PtPdK2RbCsTe4 in P1 by DFT (LDA) (remark: doubtful: it includes the strain energy of another functional's geometry) -> energy of mixing from CsRbK2Pt2Te4 and CsRbK2Pd2Te4 in the C2 structure 1.435 meV/atom